low-density amorphous InGaZnO4 (4.75 g/cm³), O atom (bonded to 2 Ga and 1 Zn; 2.92 Å from the defect) at an O vacancy holding one H (charge +1; as H on metal; the missing O was bonded to 2 In and 1 Ga; nearest metals Ga at 1.8 Å, In at 2.3 Å, In at 2.4 Å, Ga at 3.3 Å and Zn at 3.4 Å) / r²SCAN (remark: such values missed their lab check; a learned potential made the glass) / ¹⁷O C_Q 5.69 MHz / ηQ 0.59